Simulation summary

r²SCAN+rVV10 run on C8H20N14Ni (space group P-1) finished: opposite-spin valence band edge below the VBM = 0.91 eV, spin splitting between the conduction band edges = 0.01 eV
r2SCAN run on Eu3InO6 (space group Cmc21) finished: opposite-spin valence band edge below the VBM = 0.99 eV, spin splitting between the conduction band edges = 2.03 eV
r²SCAN+rVV10 run on NaBi2US6 (space group R3) finished: opposite-spin valence band edge below the VBM = 0.10 eV, spin splitting between the conduction band edges = 0.36 eV
r²SCAN+U run on nickel(II) chromate (space group C2/m) finished: opposite-spin valence band edge below the VBM = 0.23 eV, spin splitting between the conduction band edges = 0.02 eV
r²SCAN+rVV10 run on C6H10Cl2CuN14 (space group P2_1/c) finished: opposite-spin valence band edge below the VBM = 0.33 eV, spin splitting between the conduction band edges = 2.02 eV
r²SCAN+rVV10 run on CsCeSeS (space group P-6m2) finished: opposite-spin valence band edge below the VBM = 1.77 eV, spin splitting between the conduction band edges = 0.14 eV
r²SCAN+U run on RbMnNpO6 (space group P312) finished: opposite-spin valence band edge below the VBM = 0.32 eV, spin splitting between the conduction band edges = 0.09 eV
r²SCAN+rVV10 run on Rb3La3PaS8 (space group R-3m) finished: opposite-spin valence band edge below the VBM = 2.38 eV, spin splitting between the conduction band edges = 0.08 eV